{"compound": "GaAl₄PAs₄", "space_group": "No. 44", "method": "PET-OMAD-S (machine-learned potential)", "K0 [GPa]": 69}
{"compound": "HfW₃C₂N₂", "space_group": "No. 12", "method": "PET-OMat-S (machine-learned potential)", "K0 [GPa]": 309}
{"compound": "Pd₅CuIn₄", "space_group": "No. 123", "method": "PET-OMat-S (machine-learned potential)", "K0 [GPa]": 114}
{"compound": "TiTaMn₄", "space_group": "No. 216", "method": "SevenNet-0 (machine-learned potential)", "K0 [GPa]": 199}
{"compound": "IrAgNi₂Al₄", "space_group": "No. 166", "method": "DFT (PBEsol)", "K0 [GPa]": 169}
{"compound": "InAlBSb₃", "space_group": "No. 9", "method": "PET-OMat-S (machine-learned potential)", "K0 [GPa]": 53}
{"compound": "ordered Cd₀.₅Hg₀.₅Se", "space_group": "No. 160", "method": "DFT (PBEsol)", "K0 [GPa]": 52}
{"compound": "Cu₃InSb₂", "space_group": "No. 63", "method": "PET-OMAD-S (machine-learned potential)", "K0 [GPa]": 84}
{"compound": "MoCo₇", "space_group": "No. 187", "method": "r2SCAN meta-GGA", "remark": "doubtful", "K0 [GPa]": 206}
{"compound": "MnRu₂Zn", "space_group": "No. 225", "method": "r2SCAN meta-GGA", "remark": "not the ground state; doubtful", "K0 [GPa]": 195}
{"compound": "ordered MoSn₀.₅Ge₀.₅", "space_group": "No. 160", "method": "PET-OMat-S (machine-learned potential)", "K0 [GPa]": 153}
{"compound": "ZrGe₂O₆", "space_group": "No. 162", "method": "r2SCAN meta-GGA", "K0 [GPa]": 235}